According to DFT (r2SCAN), YCaSi2 (space group Pmma, no. 51) has a ΔHf of -0.72 eV/atom.
At the DFT (r2SCAN) level, Fe3Ta4 (space group P6/mmm, no. 191) shows a max. atomic moment of 2.09 μ_B, a net magnetization of 0.54 T, a magnitude of the spin polarization at the Fermi level of 23 % and a magnetic energy difference ΔE = E_other − EFM (lowest-energy other order) of 11 meV per magnetic atom.
At the r2SCAN+rVV10 level, the (11-1) surface plane of In2S5 (space group C2/m, no. 12) (remark: perhaps lowered by a distortion) shows a surface energy per unit area of 0.22 J m⁻².
According to r2SCAN+rVV10, Mg3Ga2Se6 (space group R3) has a ΔHf of -1.07 eV/atom.